First-principles data

* C14H18Cl2N2Pd (space group P-1): r²SCAN+rVV10 shifted to the HSE06 gap direct absorption edge (α = 1 μm⁻¹) 4.49 eV, calculated energy difference ΔE (absorption onset minus band gap) 0.39 eV, direct absorption edge (α = 10 μm⁻¹) 5.27 eV, direct optical absorption coefficient α at λ = 589 nm 0.00 per μm, photovoltaic efficiency limit of a 0.5 μm film from direct optical transitions 0.0 %
* Na4Zr2TiO4(CO3)4 (space group C2/c): r²SCAN shifted to the HSE06 gap direct absorption edge (α = 1 μm⁻¹) 5.17 eV, calculated energy difference ΔE (absorption onset minus band gap) 0.16 eV, direct absorption edge (α = 10 μm⁻¹) 5.39 eV, direct optical absorption coefficient α at λ = 589 nm 0.00 per μm, photovoltaic efficiency limit of a 0.5 μm film from direct optical transitions 0.0 %
* F6 Mg1 Rb1 Ti1 (space group #74): r²SCAN+U shifted to the HSE06 gap direct absorption edge (α = 1 μm⁻¹) 5.42 eV, calculated energy difference ΔE (absorption onset minus band gap) 2.14 eV, direct absorption edge (α = 10 μm⁻¹) 8.12 eV, direct optical absorption coefficient α at λ = 589 nm 0.00 per μm, photovoltaic efficiency limit of a 0.5 μm film from direct optical transitions 0.2 %
* PbHoInBr6 (space group P-31c): r²SCAN+rVV10 shifted to the HSE06 gap (remark: 4f levels left out) direct absorption edge (α = 1 μm⁻¹) 3.84 eV, calculated energy difference ΔE (absorption onset minus band gap) 0.05 eV, direct absorption edge (α = 10 μm⁻¹) 4.05 eV, direct optical absorption coefficient α at λ = 589 nm 0.00 per μm, photovoltaic efficiency limit of a 0.5 μm film from direct optical transitions 0.2 %
* C₁₆H₂₄Mn₂N₂O₁₀ (space group #2): r²SCAN+rVV10 shifted to the HSE06 gap direct absorption edge (α = 1 μm⁻¹) 4.63 eV, calculated energy difference ΔE (absorption onset minus band gap) 0.18 eV, direct absorption edge (α = 10 μm⁻¹) 6.29 eV, direct optical absorption coefficient α at λ = 589 nm 0.00 per μm, photovoltaic efficiency limit of a 0.5 μm film from direct optical transitions 0.0 %
* Bi1 O8 P2 Tl3 (space group #164): r²SCAN shifted to the HSE06 gap+SOC direct absorption edge (α = 1 μm⁻¹) 4.22 eV, calculated energy difference ΔE (absorption onset minus band gap) 0.06 eV, direct absorption edge (α = 10 μm⁻¹) 4.37 eV, direct optical absorption coefficient α at λ = 589 nm 0.00 per μm, photovoltaic efficiency limit of a 0.5 μm film from direct optical transitions 0.0 %
* F6 Ga1 Si1 Tl1 (space group #156): r²SCAN shifted to the HSE06 gap direct absorption edge (α = 1 μm⁻¹) 5.78 eV, calculated energy difference ΔE (absorption onset minus band gap) 0.04 eV, direct absorption edge (α = 10 μm⁻¹) 5.80 eV, direct optical absorption coefficient α at λ = 589 nm 0.00 per μm, photovoltaic efficiency limit of a 0.5 μm film from direct optical transitions 0.0 %
* Ca1 Cu2 F6 (space group #12): r²SCAN shifted to the HSE06 gap direct absorption edge (α = 1 μm⁻¹) 5.03 eV, calculated energy difference ΔE (absorption onset minus band gap) 0.05 eV, direct absorption edge (α = 10 μm⁻¹) 5.52 eV, direct optical absorption coefficient α at λ = 589 nm 0.00 per μm, photovoltaic efficiency limit of a 0.5 μm film from direct optical transitions 0.0 %
* K2 Li1 Mn1 O4 (space group #12): r²SCAN+U shifted to the HSE06 gap direct absorption edge (α = 1 μm⁻¹) 3.66 eV, calculated energy difference ΔE (absorption onset minus band gap) 0.09 eV, direct absorption edge (α = 10 μm⁻¹) 3.75 eV, direct optical absorption coefficient α at λ = 589 nm 0.00 per μm, photovoltaic efficiency limit of a 0.5 μm film from direct optical transitions 0.6 %
* C₆H₆BFO₂ (space group #14): r²SCAN+rVV10 shifted to the HSE06 gap direct absorption edge (α = 1 μm⁻¹) 4.87 eV, calculated energy difference ΔE (absorption onset minus band gap) 0.01 eV, direct absorption edge (α = 10 μm⁻¹) 4.92 eV, direct optical absorption coefficient α at λ = 589 nm 0.00 per μm, photovoltaic efficiency limit of a 0.5 μm film from direct optical transitions 0.0 %
* Br1 Cl5 Fr2 Sn1 (space group #107): r²SCAN+rVV10 shifted to the HSE06 gap direct absorption edge (α = 1 μm⁻¹) 3.86 eV, calculated energy difference ΔE (absorption onset minus band gap) 0.40 eV, direct absorption edge (α = 10 μm⁻¹) 4.85 eV, direct optical absorption coefficient α at λ = 589 nm 0.00 per μm, photovoltaic efficiency limit of a 0.5 μm film from direct optical transitions 0.5 %
* C₁₁H₂₀N₂O₃ (space group #1): r²SCAN+rVV10 shifted to the HSE06 gap direct absorption edge (α = 1 μm⁻¹) 6.45 eV, calculated energy difference ΔE (absorption onset minus band gap) 0.08 eV, direct absorption edge (α = 10 μm⁻¹) 6.45 eV, direct optical absorption coefficient α at λ = 589 nm 0.00 per μm, photovoltaic efficiency limit of a 0.5 μm film from direct optical transitions 0.0 %